Calculated properties

crystal & symmetry & case & method & calculated band gap [eV] \\
\hline
Y2ScAu & Imm2 & (010) surface, 10.2 Å film & MS-B86bl & 0.00 \\
ordered VSe$_{0.5}$S$_{0.5}$ & Pmc2$_1$ & - & vdW-DF-C09 & 0.00 \\
ordered Hf$_{0.5}$Zr$_{0.5}$InN$_2$ & Imma & - & BEEF-vdW & 0.00 \\
TaCu5 & P4/mmm & (101) surface, 7.8 Å film & hybrid DFT (HSE06) & 0.00 \\
CaAu$_4$Cd$_2$ & I4/mmm & (100) surface, 7.1 Å film & DFT (PBEsol) & 0.00 \\
Cu$_2$TlInTe$_4$ & C2 & - & hybrid DFT (HSE06) & 0.39 \\
ordered In$_{0.5}$Al$_{0.5}$Cl$_3$ & C2 & 2D form, 4 layers & PBEsol+D3 & 3.76 \\
Sc3GaN4 & C2/m & (010) surface, 6.2 Å film & HSE12+SOC & 2.86 \\